| Formula | Symmetry | Theory | ΔE<sub>f</sub> [eV atom⁻¹] |
|---|---|---|---|
| cubic La<sub>12</sub>Ni<sub>6</sub>Al | Im-3, no. 204 | r2SCAN | -0.3 |
| monoclinic ScZn<sub>2</sub>Si<sub>2</sub> | C2/m, no. 12 | r2SCAN | -0.3 |
| tetragonal Ru<sub>2</sub>MnGa | P4/mmm, no. 123 | r2SCAN | -0.3 |
| Zn6As5 | R-3c | r2SCAN | -0.2 |
| orthorhombic Ba<sub>5</sub>In<sub>2</sub>Ga | Pbam, no. 55 | r2SCAN | -0.4 |
| monoclinic vanadium diantimonide | C2/m, no. 12 | r2SCAN | -0.1 |
| orthorhombic Sc<sub>2</sub>Ga<sub>2</sub>Al | Fdd2, no. 43 | r2SCAN | -0.6 |
| cubic YScZnAl | F-43m, no. 216 | r2SCAN | -0.4 |